Sc3HfC2S2 [P3m1] / r²SCAN+SOC / average DOS within approximately ±0.4 eV of the Fermi level: 0.258 states/eV per atom
orthorhombic Al12RhRu [Amm2], neutral vacancy on the Al sublattice (V_Al) (next to 9 Al, 1 Rh and 1 Ru), calculated in a cell of 28 atoms / BEEF-vdW / average DOS within approximately ±0.4 eV of the Fermi level: 0.298 states/eV per atom
monoclinic Ge11Sn [Pm], P incorporated on the Ge sublattice (P_Ge) (site 1 of 11), 1/44 substitution / HSE (remark: doubtful) / average DOS within approximately ±0.4 eV of the Fermi level: 0.101 states/eV per atom
tetragonal AgAl6Ca [P4/mmm], neutral vacancy on the Ca sublattice (V_Ca), calculated in a cell of 32 atoms / r²SCAN / average DOS within approximately ±0.4 eV of the Fermi level: 0.262 states/eV per atom
ZnW8N9 [R3m], close pair / r²SCAN (remark: doubtful: the average over energy may be far from the value at the Fermi level itself, and can even change the other way) / average DOS within approximately ±0.4 eV of the Fermi level: 0.396 states/eV per atom
tetragonal Ga3Pt4SnSr2 [P-4m2] / HSEsol / average DOS within approximately ±0.4 eV of the Fermi level: 0.405 states/eV per atom
hexagonal B6V2W [P6/mmm] / OFR2 / average DOS within approximately ±0.4 eV of the Fermi level: 0.442 states/eV per atom
TaNi5 [F-43m], Fe substituting for Ni (16-fold site), 1 in 20 / vdW-DF-cx / average DOS within approximately ±0.4 eV of the Fermi level: 0.939 states/eV per atom / near-E_F spin polarization: -19.80 % / M_tot per cell: 3.567 μB / largest single-site spin moment (m_max): 2.539 μB
Mn5Si3-type Si3Y5, Ni incorporated on the Si sublattice (Ni_Si), 1/12 substitution / HSE12 / average DOS within approximately ±0.4 eV of the Fermi level: 0.437 states/eV per atom
ZrS [P4/nmm], W substituting for Zr, 25% W / HSE (remark: doubtful: the average over energy may be far from the value at the Fermi level itself, and can even change the other way) / average DOS within approximately ±0.4 eV of the Fermi level: 0.413 states/eV per atom
rhombohedral PSb3Te4Y8 [R-3m], neutral vacancy on the Te sublattice (V_Te) (site 1 of 2), calculated in a cell of 32 atoms / r²SCAN+D3(BJ)+SOC / average DOS within approximately ±0.4 eV of the Fermi level: 0.456 states/eV per atom
tetragonal MnTa3 [P4/mmm], Zr incorporated on the Ta sublattice (Zr_Ta) (13-fold site), 1/24 substitution / r²SCAN+SOC / average DOS within approximately ±0.4 eV of the Fermi level: 0.704 states/eV per atom
Mg2ZrPt3 [P-3m1] / vdW-DF-C09 / average DOS within approximately ±0.4 eV of the Fermi level: 0.490 states/eV per atom
rhombohedral Ge4Ni2Pd [R-3m], Pt incorporated on the Ni sublattice (Pt_Ni), 1/8 substitution / MS1 / average DOS within approximately ±0.4 eV of the Fermi level: 0.345 states/eV per atom
Cu [Fm-3m], Ga substituting for Cu, 1 in 27 / DFT-LDA / average DOS within approximately ±0.4 eV of the Fermi level: 0.280 states/eV per atom
orthorhombic AgGeSi2Sr2 [Fmmm], C incorporated on the Si sublattice (C_Si), 1/8 substitution / r²SCAN / average DOS within approximately ±0.4 eV of the Fermi level: 0.193 states/eV per atom
B27 SiTi, Ag incorporated on the Ti sublattice (Ag_Ti), 1/16 substitution / HSE / average DOS within approximately ±0.4 eV of the Fermi level: 0.311 states/eV per atom
orthorhombic Al7AsMn8 [Cmmm], mid pair / HSE / average DOS within approximately ±0.4 eV of the Fermi level: 0.388 states/eV per atom / near-E_F spin polarization: -43.50 % / M_tot per cell: 57.19 μB / largest single-site spin moment (m_max): 3.764 μB
4Hb-S2Ta, Te incorporated on the Ta sublattice (Te_Ta) (site 1 of 2), doped with 25% tellurium / r²SCAN+D3(BJ) / average DOS within approximately ±0.4 eV of the Fermi level: 0.473 states/eV per atom
monoclinic CSi3Sn [C2/m], neutral vacancy on the Si sublattice (V_Si) (next to 1 C), calculated in a cell of 30 atoms / HSE / average DOS within approximately ±0.4 eV of the Fermi level: 0.230 states/eV per atom
NiAs-type AlP, Na incorporated on the Al sublattice (Na_Al), 1/24 substitution / GGA-PBEsol (remark: doubtful) / average DOS within approximately ±0.4 eV of the Fermi level: 0.273 states/eV per atom
cubic LiW31 [Fm-3m] / r²SCAN+SOC / average DOS within approximately ±0.4 eV of the Fermi level: 0.381 states/eV per atom
cubic Cu7Ir [Fm-3m], neutral interstitial C atom (C_i), calculated in a cell of 32 atoms / HSE / average DOS within approximately ±0.4 eV of the Fermi level: 0.215 states/eV per atom
hexagonal GeNbPd [P-62m] / r²SCAN+SOC / average DOS within approximately ±0.4 eV of the Fermi level: 0.692 states/eV per atom